{"compound": "tetragonal CaLa2GeO", "space_group": "P4/mmm", "method": "DFT (PBEsol)", "resistivity times mean free path, ρλ (in the basal plane) [10⁻¹⁶ Ω m²]": 13.05, "resistivity times mean free path, ρλ (along c) [10⁻¹⁶ Ω m²]": 13.18, "Poisson's ratio (Hill average)": 0.292, "longitudinal speed of sound in a polycrystal [km/s]": 4.524, "transverse speed of sound in a polycrystal [km/s]": 2.453, "elastic Debye temperature [K]": 288.0}
{"compound": "CsLi2Bi", "space_group": "Pmmn", "method": "rMS-RPBEl", "remark": "doubtful", "hole mass (harmonic mean over directions) [m_e]": 0.231}
{"compound": "SiSe2", "space_group": "P-3m1", "method": "r2SCAN+D3(BJ)", "highest zone-centre vibration of the computed cell [cm⁻¹]": 473.9}
{"compound": "tetragonal SrSiAs2", "space_group": "I-42d", "method": "HLE16", "hole mass (harmonic mean over directions) [m_e]": 0.379}
{"compound": "AlNbO4", "space_group": "Pnc2", "method": "DFT (PBEsol)", "theoretical band gap [eV]": 3.13}
{"compound": "triclinic NaAgHgSiSeTe3", "space_group": "P1", "method": "SG4", "mean electron effective mass [electron masses]": 0.13}
{"compound": "tetragonal Co2Ni3Cu", "space_group": "P4/mmm", "method": "MACE-MPA-0 (machine-learned potential)", "volume [Å³ per atom]": 11.1}
{"compound": "orthorhombic K2Na2MgZn3P4", "space_group": "Fmm2", "system": "uniaxially strained by +2% along [100]", "method": "MACE-MPA-0 (machine-learned potential)", "volume [Å³ per atom]": 22.2}
{"compound": "orthorhombic Cu2POF5", "space_group": "Imm2", "method": "DFT (PBEsol)", "volume [Å³ per atom]": 14.3}
{"compound": "tetragonal Cs2ZnH4", "space_group": "I4/mmm", "method": "HSE06 hybrid DFT", "theoretical band gap [eV]": 2.51}
{"compound": "tetragonal YTiIr2Al", "space_group": "I-4m2", "method": "MACE-MPA-0 (machine-learned potential)", "shear modulus (Hill average) [GPa]": 33.98, "Young's modulus (Hill average) [GPa]": 94.15, "elastic constant C11 [GPa]": 165.7, "elastic constant C12 [GPa]": 110.5, "elastic constant C13 [GPa]": 123.4, "elastic constant C33 [GPa]": 199.5}
{"compound": "trigonal HfZr2Se3Te3", "space_group": "P3m1", "system": "at 3 gigapascals", "method": "rVV10", "remark": "without LO-TO splitting", "highest zone-center phonon frequency [cm⁻¹]": 239}
{"compound": "trigonal Ba3STe2", "space_group": "P-3m1", "method": "WC", "mean electron effective mass [electron masses]": 0.40}
{"compound": "monoclinic CaBiS3", "space_group": "C2/m", "method": "DFT-LDA", "remark": "doubtful: it includes the strain energy of another functional's geometry", "formation energy [eV per atom]": -1.00}
{"compound": "rhombohedral In2SeS", "space_group": "R3m", "method": "r2SCAN+D3(BJ)", "hole mass (harmonic mean over directions) [m_e]": 0.303}
{"compound": "rhombohedral Cu3VSe3Te", "space_group": "R3m", "method": "PET-OMAD-S (machine-learned potential)", "remark": "without LO-TO splitting", "highest zone-center phonon frequency [cm⁻¹]": 335}
{"compound": "Sc2SnSiO7", "space_group": "Cm", "system": "on the lattice of Sc2SnGeO7", "method": "DFT (PBEsol)", "remark": "without LO-TO splitting", "highest zone-center phonon frequency [cm⁻¹]": 1013}
{"compound": "tetragonal CsMgAgTe2", "space_group": "I-4m2", "method": "PET-OMAD-S+D3(BJ) (machine-learned potential)", "shear modulus (Hill average) [GPa]": 16.14, "Young's modulus (Hill average) [GPa]": 40.84, "elastic constant C11 [GPa]": 56.00, "elastic constant C12 [GPa]": 16.53, "elastic constant C13 [GPa]": 19.78, "elastic constant C33 [GPa]": 39.30}
{"compound": "RbO", "space_group": "Cmce", "method": "r2SCAN+D3(BJ)-ATM", "volume [Å³ per atom]": 21.7}
{"compound": "tetragonal Al2GeTe", "space_group": "I-42d", "system": "shear strain of +1.5% between the [100] and [001] directions", "method": "r2SCAN meta-GGA", "lowest optical phonon at the zone centre (negative if imaginary) [cm⁻¹]": 77.80, "mean electronic relative permittivity": 10.08, "long-wavelength refractive index (mean over directions)": 3.175}
{"compound": "rhombohedral CdHgZn3Te5", "space_group": "R3m", "method": "r2SCAN meta-GGA", "remark": "doubtful", "mean lattice thermal conductivity at 300 K [W/(m K)]": 2.404, "mean lattice thermal conductivity at 300 K with a single isotope of each element [W/(m K)]": 2.447}
{"compound": "orthorhombic InAl2As3", "space_group": "Imm2", "method": "HSE12", "theoretical smallest direct gap [eV]": 2.185}
{"compound": "tetragonal ZrPt2Ag", "space_group": "I4/mmm", "method": "r2SCAN meta-GGA", "volume [Å³ per atom]": 16.8}
{"compound": "cubic barium stannate", "method": "HSE06 hybrid DFT", "formation energy [eV per atom]": -2.30}